Computed values

a free-standing (100) film of 6 cation layers cut from antipolar orthorhombic (Pbca) Hf0.5Zr0.5O2, indexed on a 10.0 × 5.2 × 5.1 Å cell, Hf and Zr in alternate planes, with 1 × (O replaced by NH) on each face per 27 Å² cell | r2SCAN+rVV10 (remark: not checked against measurements) | longitudinal surface stress along the 5.06 Å edge of the surface cell (negative if compressive) 2.83 N/m | tension-positive surface stress at right angles to the cell's 5.06 Å side 3.75 N/m | shear surface stress along the 5.06 Å cell edge (absolute value) 0.01 N/m
a free-standing (101) film of 8 cation layers cut from polar orthorhombic (Pca21) ZrO2, polar axis c, with 1 × (O replaced by N on the positive face and O replaced by F on the negative face) per 37 Å² cell | r2SCAN+rVV10 (remark: not checked against measurements) | longitudinal surface stress along the 5.06 Å edge of the surface cell (negative if compressive) -2.89 N/m | tension-positive surface stress at right angles to the cell's 5.06 Å side 2.27 N/m | shear surface stress along the 5.06 Å cell edge (absolute value) 0.61 N/m